Computed values

CoNi$_2$Ga$_4$ (space group I4/mmm) by DFT-r2SCAN → mean atomic volume 13.2 A^3/atom
Ag$_2$BeSiSeS$_3$ (space group Pc) by r²SCAN+rVV10 → mean atomic volume 19.8 A^3/atom
Nb$_2$PtC (space group P6$_3$/mmc) by DFT-r2SCAN → mean atomic volume 14.3 A^3/atom
Sm2FeRh5B2 (space group P4/mbm) by DFT-r2SCAN → mean atomic volume 14.5 A^3/atom
TcSi$_{22}$O$_{44}$(SO$_4$) (space group C2) by DFT-r2SCAN → mean atomic volume 12.8 A^3/atom
In$_3$Hf$_6$N$_4$ (space group P$\bar{6}$m2) by DFT-r2SCAN → mean atomic volume 15.8 A^3/atom
Ca$_6$FeCrN$_6$ (space group P$\bar{6}$) by DFT-r2SCAN → mean atomic volume 16.0 A^3/atom
Ba$_4$Cu$_3$O$_7$ (space group I$\bar{4}$3m) by r²SCAN+U → mean atomic volume 16.4 A^3/atom